Calculated properties

According to r²SCAN ΔSCF on r²SCAN+rVV10 geometries, a surface Zn atom (bonded to 3 O, and to F of the adsorbate; 2.6 Å below the adsorbate-free surface's top heavy atom) beside reacted HF (split into F (on Zn) and H (on O)) on fluorinated wurtzite ZnO(10$\bar{1}$0) with 11.9 F per nm² (θ = 0.75 nm⁻²) (remark: its lab check passed, but had no case like this; the surface is metastable, as it has a lower form; other products may be lower) has a core-level Zn 2p3/2 binding-energy shift (relative to the substrate's own line) of 0.09 eV, an initial-state part of the Zn 2p3/2 shift (relative to the substrate's own line) of -0.19 eV and a final-state (screening) part of the Zn 2p3/2 shift (relative to the substrate's own line) of 0.28 eV.